compound, space group, case, functional, result
MgGeN₂ (magnesium germanium nitride), R3m, +0.5% uniaxial strain along [0001], r²SCAN, "E_strain 0.233 meV atom⁻¹; σ (uniaxial, tension positive) 1.476 GPa"
Ti₃C₂Si, P6₃/mmc, -, PBEsol+DMFT, maximum PM-phase persistent d-shell moment 0.029 μ_B; max. instantaneous d moment 1.544 μ_B; quasiparticle mass enhancement 1/Z 1.088